Computed values

[r²SCAN-D4//ωB97X-D3(BJ)] polar dissociation of an isolated Co(CO)₃(NO) molecule to Co(CO)₂(NO)⁻ and CO⁺ by electron impact (remark: not checked against measurements): thermochemical threshold energy at 0 K = 13.71 eV
[B2GP-PLYP-D3(BJ)//ωB97X-D3(BJ)] dissociative electron attachment to gas-phase POI₂ yielding POI⁻ + I (remark: not checked against measurements): thermochemical threshold energy at 0 K = -1.11 eV
[B2GP-PLYP-D3(BJ)//ωB97X-D3(BJ)] gas-phase dissociative ionization e⁻ + InH3(NHMe2) → InH2(NHMe2)⁺ + H + 2 e⁻ (remark: not checked against measurements): thermochemical threshold energy at 0 K = 8.49 eV
[CCSD(T)//ωB97X-D3(BJ)] dissociative electron attachment to gas-phase CHFBr₂ yielding CFBr₂⁻ + H (remark: not checked against measurements): thermochemical threshold energy at 0 K = 1.74 eV
[PBE0-D3(BJ)//ωB97X-D3(BJ)] dissociative ionization of gaseous MoCl₂(NH₂) into MoCl(NH₂) + Cl⁺ + 2 e⁻ by electron impact (remark: not checked against measurements): thermochemical threshold energy at 0 K = 17.17 eV
[B2GP-PLYP-D3(BJ)//ωB97X-D3(BJ)] gas-phase ion-pair production with cation rearrangement (e⁻ + Sc(SiH₃)₃ → Sc(SiH₃)₂⁺ + SiH₃⁻ + e⁻) (remark: not checked against measurements): thermochemical threshold energy at 0 K = 7.24 eV
[ωB97M-V//ωB97X-D3(BJ)] gas-phase EI fragmentation RuF₆ + e⁻ → [RuF₅]⁺ + F + 2e⁻ (remark: not checked against measurements): thermochemical threshold energy at 0 K = 13.89 eV
[ωB97M-V//ωB97X-D3(BJ)] gas-phase EI fragmentation CHF₂Cl + e⁻ → [CHFCl]⁺ + F + 2e⁻: thermochemical threshold energy at 0 K = 13.40 eV
[CCSD(T)//ωB97X-D3(BJ)] the gas-phase dissociative electron attachment e⁻ + BCl2(SMe) → BCl(SMe) + Cl⁻ (remark: not checked against measurements): thermochemical threshold energy at 0 K = 1.50 eV
[ωB97M-V//ωB97X-D3(BJ)] gas-phase ion-pair formation e⁻ + ZnMe(StBu) → ZnMe⁺ + StBu⁻ + e⁻ (remark: not checked against measurements): thermochemical threshold energy at 0 K = 8.71 eV
[PBE0-D3(BJ)//ωB97X-D3(BJ)] the gas-phase ion-pair formation e⁻ + InMe2Br → InMe2⁺ + Br⁻ + e⁻ (remark: not checked against measurements): thermochemical threshold energy at 0 K = 6.33 eV
[B2GP-PLYP-D3(BJ)//ωB97X-D3(BJ)] gas-phase dissociative electron attachment e⁻ + CuCp(C2Me2) → CuCp⁻ + MeC≡CMe, C2Me2: 2-butyne (remark: not checked against measurements; a structure keeps a stray imaginary mode): thermochemical threshold energy at 0 K = 1.03 eV
[PBE0-D3(BJ)//ωB97X-D3(BJ)] gas-phase dissociative electron attachment e⁻ + IrH(chd) → Ir(chd) + H⁻, chd: 1,3-cyclohexadiene (remark: not checked against measurements): thermochemical threshold energy at 0 K = 3.12 eV
[r²SCAN-D4//ωB97X-D3(BJ)] gas-phase dissociative ionization e⁻ + GaPhCl2 → GaCl2 + Ph⁺ + 2 e⁻ (remark: not checked against measurements): thermochemical threshold energy at 0 K = 11.64 eV
[ωB97M-V//ωB97X-D3(BJ)] the gas-phase dissociative ionization e⁻ + Fe(CO)3(CNMe) → Fe(CO)3 + CNMe⁺ + 2 e⁻, CNMe: methyl isocyanide (remark: not checked against measurements; a ground state's spin is unsure): thermochemical threshold energy at 0 K = 12.96 eV
[CCSD(T)//ωB97X-D3(BJ)] dissociative electron attachment to gas-phase NH₂Br yielding NH₂⁻ + Br (remark: not checked against measurements): thermochemical threshold energy at 0 K = 1.39 eV
[PBE0-D3(BJ)//ωB97X-D3(BJ)] gas-phase ion-pair formation e⁻ + Si(OH)(OEt)2 → Si(OH)(OEt)⁺ + OEt⁻ + e⁻ (remark: not checked against measurements): thermochemical threshold energy at 0 K = 9.80 eV
[ωB97M-V//ωB97X-D3(BJ)] the gas-phase dissociative ionization e⁻ + Htfac → CF3C(OH)CHCO⁺ + CH3 + 2 e⁻, parent molecule: trifluoroacetylacetone (enol): thermochemical threshold energy at 0 K = 10.69 eV
[ωB97M-V//ωB97X-D3(BJ)] gas-phase dissociative electron attachment e⁻ + SiH3(OSiMe3) → SiH2(OSiMe3)⁻ + H (remark: not checked against measurements): thermochemical threshold energy at 0 K = 2.56 eV
[B2GP-PLYP-D3(BJ)//ωB97X-D3(BJ)] the gas-phase dissociative ionization e⁻ + PtCp(OH) → PtCp + OH⁺ + 2 e⁻ (remark: not checked against measurements): thermochemical threshold energy at 0 K = 16.84 eV
[B2GP-PLYP-D3(BJ)//ωB97X-D3(BJ)] GeCl₂(OH)⁺ + OH + 2e⁻ channel in electron ionization of gas-phase GeCl₂(OH)₂ (remark: not checked against measurements): thermochemical threshold energy at 0 K = 12.46 eV
[PBE0-D3(BJ)//ωB97X-D3(BJ)] dissociative ionization of gaseous Ni(CO)₂(OH₂) by electron impact to give Ni(CO)(OH₂) + CO⁺ + 2 e⁻ (remark: not checked against measurements): thermochemical threshold energy at 0 K = 15.27 eV
[CCSD(T)//ωB97X-D3(BJ)] gas-phase EI fragmentation AsClBr + e⁻ → [AsBr]⁺ + Cl + 2e⁻ (remark: not checked against measurements): thermochemical threshold energy at 0 K = 11.77 eV
[ωB97M-V//ωB97X-D3(BJ)] dissociative electron attachment to gas-phase Ir(O)H yielding IrH⁻ + O (remark: not checked against measurements): thermochemical threshold energy at 0 K = 3.35 eV